Calculated properties

## α-stannous oxide (P4/nmm, tetragonal), pair made of a K substitutional on Sn and a Na substitutional on Sn
HSE06 results
complex binding energy (Fermi level at the valence band maximum, > 0 is attractive): -0.16 eV
complex binding energy (Fermi level in the middle of the gap, > 0 is attractive): -0.16 eV
complex binding energy (Fermi level at the conduction band minimum, > 0 is attractive): -0.16 eV
complex binding energy (neutral pair from neutral constituents, > 0 is attractive): -0.16 eV

## alpha-quartz SiO2 (P3221), C on Si's site next to a vacancy of Si
HSE06 results
remark: C_Si–v_Si(0) may not be converged; C_Si–v_Si can rearrange into a lower defect
complex binding energy (Fermi level at the valence band maximum, > 0 is attractive): -0.14 eV
complex binding energy (Fermi level in the middle of the gap, > 0 is attractive): 0.67 eV
complex binding energy (neutral pair from neutral constituents, > 0 is attractive): 0.67 eV

## 4H-carborundum, pair made of a Si vacancy and an O interstitial defect
HSE06 results
remark: v_Si–O_i can rearrange into a lower defect; v_Si can rearrange into a lower defect
complex binding energy (Fermi level at the valence band maximum, > 0 is attractive): 3.67 eV

## c-elemental silicon, pair made of a substitutional Al dopant and a native Si interstitial
HSE06 results
remark: Al_Si–Si_i(+2) has rearranged away from the named sites
complex binding energy (Fermi level at the valence band maximum, > 0 is attractive): 2.10 eV

## HfZrO<sub>4</sub> (hafnium zirconate) (Pc, monoclinic), pair made of a La substitutional on Hf and a Mg substitutional on Hf, ordered alloy structure
HSE06 results
remark: the host may rearrange around Mg_Hf(0)
complex binding energy (La<sub>Hf</sub><sup>-</sup> + Mg<sub>Hf</sub><sup>0</sup> ⇌ (La<sub>Hf</sub>–Mg<sub>Hf</sub>)<sup>-</sup>, > 0 is attractive): 1.19 eV

## InGaZnO<sub>4</sub> (indium gallium zinc oxide) (P2/m, monoclinic), pair made of a Sn substitutional on Ga and a Ga vacancy, ordered alloy structure
r2SCAN results
remark: v_Ga can rearrange into a lower defect
complex binding energy (Sn<sub>Ga</sub><sup>+</sup> + V<sub>Ga</sub><sup>3-</sup> ⇌ (Sn<sub>Ga</sub>–V<sub>Ga</sub>)<sup>2-</sup>, > 0 is attractive): 1.42 eV

## baddeleyite-type hafnium dioxide, pair made of a Ba substitutional on Hf and a N substitutional on O
HSE06 results
remark: Ba_Hf–N_O(+4) may not be converged; the host may rearrange around Ba_Hf–N_O(+4); the host may rearrange around Ba_Hf(+1); a lower state of Ba_Hf(+1) may be missing; the host may rearrange around N_O(+6); N_O(+6) may not be converged
complex binding energy (Fermi level at the host's own trapped hole's level, > 0 is attractive): 0.90 eV

## wurtzite gallium(III) nitride, pair made of an As substitutional on N and a Be interstitial defect
HSE06 results
complex binding energy (Fermi level at the valence band maximum, > 0 is attractive): -0.30 eV
complex binding energy (Fermi level in the middle of the gap, > 0 is attractive): 0.10 eV